Calculated properties

[BLYP] La2Pd2Sn in #127: calculated band gap = 0.00 eV
[PBEsol] LiZrRhSi in #216: calculated smallest direct gap = 1.914 eV
[rVV10] C6Al2Cl10N2S4 in #2: hole mass (harmonic mean over directions) = 2.661 m_e
[r2SCAN] Nb3TaRu4 in #123: volume = 15.9 Å³ per atom
[HSE06] gamma-Na2UF6: largest spin moment on one atom = 1.982 μB
[rMS-RPBEl] TaAlGe in Cmcm: energy of formation = -0.22 eV per atom
[PBEsol] Ca4AuO5 in #87: energy of formation = -2.39 eV per atom
[HSE06+D3(BJ)] HfTaS2Se2 in #12, (100)-plane biaxial strain: -2.25%: density of states within about 0.2 eV of the Fermi level = 0.237 states/eV per atom
[HSE06] SrAu2GeS2Se2 in #18: calculated smallest direct gap = 2.041 eV
[r2SCAN-L] TiAg8 in #139: density of states within about 0.2 eV of the Fermi level = 0.570 states/eV per atom, spin polarisation near the Fermi level = 27.16 %, largest spin moment on one atom = 1.224 μB
[PBEsol] B-tantalum(V) oxide, (001)-plane biaxial strain: +1.5%: energy relative to the unstrained cell = 3.984 meV/atom, mean in-plane stress, positive in tension = 4.015 GPa
[rev-vdW-DF2] Zr2TiCrS8 in #164: net moment = 0.18 μB per atom
[PBEsol] UIr3B2 in #191, +1.5% uniaxial strain parallel to [0001] (remark: without LO-TO splitting): top optical phonon = 655 cm⁻¹
[mBEEF] MnO3Cl in #36, under an applied pressure of 2 GPa: calculated band gap = 2.09 eV
[PBEsol] NaLiBa2Nb4O12 in #139, under an applied pressure of 9 GPa: volume = 12.2 Å³ per atom
[PET-OMat-S (machine-learned potential)] Na4Co7O16 in #4: lowest optical phonon at the zone centre (negative if imaginary) = 95.58 cm⁻¹
[rMS-RPBEl] PdTi2Te4 in C2/m (remark: doubtful: it includes the strain energy of another functional's geometry): energy of formation = -0.65 eV per atom
[PET-OMat-S (machine-learned potential)] Hg3MgSe2Te2 in #160: shear modulus (Hill average) = 13.38 GPa, Young's modulus (Hill average) = 35.77 GPa, elastic constant C11 = 60.33 GPa, elastic constant C12 = 28.46 GPa, elastic constant C13 = 22.65 GPa, elastic constant C33 = 60.91 GPa
[PBEsol+DMFT] RuVCoGa in F-43m, on the lattice of RuFeCoGa: largest lasting moment of a d shell in the paramagnet = 0.590 μB, largest instantaneous moment of a d shell = 1.794 μB, mass enhancement of the quasiparticles = 1.729
[r2SCAN] LaZn2In in #225: density = 7.266 g/cm³, mean distance to the nearest neighbour = 3.056 Å, lattice constant a = 7.057 Å, shortest distance from In to another atom = 3.056 Å
[r2SCAN+D3(BJ)] In2Se3 (indium sesquiselenide) in #166, in the In2S3 lattice: calculated band gap = 0.00 eV [expt.: unstrained In2Se3 (phase not stated): band gap 1.3 eV]
[rVV10] C6H4ClNO in #4 (remark: doubtful): mean electron mass = 2.60 electron masses
[PBEsol] LaGaSbBi in #20: volume = 27.9 Å³ per atom
[LAK] Ca3NiMnO6 in #167 (remark: not the ground state): net moment = 0.45 μB per atom
[optB88-vdW] Hg3Zn2CdSe3Te3 in Cm: volume = 30.2 Å³ per atom
[MACE-MPA-0 (machine-learned potential)] Mo2RhCo in P4/mmm: energy of formation = -0.04 eV per atom
[MN12-SX] Be2Zn3S5 in R3m: calculated smallest direct gap = 3.886 eV, hole mass (harmonic mean over directions) = 0.520 m_e
[HSE06] Al2PAs in #122: lattice constant a = 7.880 Å, lattice constant b = 7.880 Å, lattice constant c = 11.14 Å, density = 3.071 g/cm³, mean distance to the nearest neighbour = 2.394 Å
[r2SCAN+D3(BJ)] Zr2I5F in #38: shear modulus (Hill average) = 6.92 GPa, Young's modulus (Hill average) = 17.14 GPa, Poisson's ratio (Hill average) = 0.239
[PBEsol] CoInAlSe4 in #82: energy of formation = -0.44 eV per atom
[r2SCAN] K2BaMnV2O8 in #164, (11-20)-plane biaxial strain: -2%: net moment = 0.36 μB per atom
[PBEsol] MnCo7 in #225, under an applied pressure of 3 GPa: net moment = 1.42 μB per atom